crystal & space group & case & theory & remark & equilibrium activation enthalpy of vacancy-assisted diffusion, with its most stable site as the zero of energy [eV] \\
\hline
Ti & No. 194 & Ag impurity & PBEsol on r2SCAN geometries & the same calculation in r2SCAN missed its lab check on differences between solutes & 2.81 \\
Ru & No. 194 & Cu impurity & r²SCAN & this method missed its lab check on differences between solutes & 4.67 \\